DFT results

non-crystalline silicon lanthanum zirconium oxynitride (La/(Si+La+Zr) = 0.4, Zr/(Si+La+Zr) = 0.08, N/(N+O) = 0.12) by r²SCAN+rVV10 (remark: a learned potential made the glass) => mass density 4.601 g cm⁻³, Young's modulus 90.2 GPa, mean cation coordination number 5.55, average bond distance 2.171 Å, ΔE_form -3.14 eV per atom
a-W₀.₆₁Ir₀.₂₄Ti₀.₁Zr₀.₀₅ by r2SCAN meta-GGA (remark: a learned potential made the glass) => mass density 16.98 g cm⁻³, average number of nearest neighbors per atom 12.5, average bond distance 2.867 Å, ΔE_form 0.0527 eV per atom
non-crystalline Pb₀.₅Bi₀.₁₅Te₀.₃₅O₁.₄₃ by r²SCAN+rVV10 (remark: a learned potential made the glass) => mass density 7.345 g cm⁻³, Young's modulus 27.6 GPa, mean cation coordination number 4.42, average bond distance 2.265 Å, ΔE_form -1.22 eV per atom
non-crystalline Si₀.₅₂Al₀.₂₄Y₀.₂₄O₁.₇₆ by r²SCAN+rVV10 (remark: a learned potential made the glass) => mass density 3.252 g cm⁻³, Young's modulus 86.1 GPa, mean cation coordination number 4.66, average bond distance 1.890 Å, ΔE_form -3.23 eV per atom
amorphous Ta80Al12Nb8 oxide by r²SCAN+rVV10 (remark: a learned potential made the glass) => mass density 6.874 g cm⁻³, Young's modulus 91.3 GPa, mean cation coordination number 5.47, average bond distance 1.942 Å, ΔE_form -3.02 eV per atom
amorphous Ge50Sn15Sb5Te30 by r²SCAN+rVV10 (remark: a learned potential made the glass) => mass density 5.705 g cm⁻³, Young's modulus 43.9 GPa, average number of nearest neighbors per atom 3.41, average bond distance 2.687 Å, ΔE_form 0.0543 eV per atom
a-W₀.₆₁Ir₀.₃₄Zr₀.₀₅ by r2SCAN meta-GGA (remark: a learned potential made the glass) => mass density 18.74 g cm⁻³, average number of nearest neighbors per atom 12.4, average bond distance 2.843 Å, ΔE_form 0.0634 eV per atom
amorphous Ga9Te53S38 by r²SCAN+rVV10 (remark: a learned potential made the glass) => mass density 4.689 g cm⁻³, Young's modulus 21.6 GPa, average number of nearest neighbors per atom 2.37, average bond distance 2.528 Å, ΔE_form -0.0550 eV per atom
amorphous Fe64B26Cr10 by r2SCAN meta-GGA (remark: a learned potential made the glass) => mass density 7.121 g cm⁻³, average number of nearest neighbors per atom 12.2, average bond distance 2.445 Å, ΔE_form 0.0422 eV per atom
non-crystalline silicon lanthanum calcium oxynitride (La/(Si+La+Ca) = 0.24, Ca/(Si+La+Ca) = 0.07, N/(N+O) = 0.22) by r²SCAN+rVV10 (remark: a learned potential made the glass) => mass density 3.777 g cm⁻³, Young's modulus 95.5 GPa, mean cation coordination number 4.93, average bond distance 2.038 Å, ΔE_form -2.77 eV per atom
a-Co₀.₅₅B₀.₃Fe₀.₁₅ by r2SCAN meta-GGA (remark: a learned potential made the glass) => mass density 7.860 g cm⁻³, average number of nearest neighbors per atom 11.9, average bond distance 2.362 Å, ΔE_form -0.0187 eV per atom
non-crystalline Te₀.₄₉As₀.₂₁Ge₀.₁₅Se₀.₁₅ by r²SCAN+rVV10 (remark: a learned potential made the glass) => mass density 5.141 g cm⁻³, Young's modulus 19.9 GPa, average number of nearest neighbors per atom 2.56, average bond distance 2.595 Å, ΔE_form 0.0355 eV per atom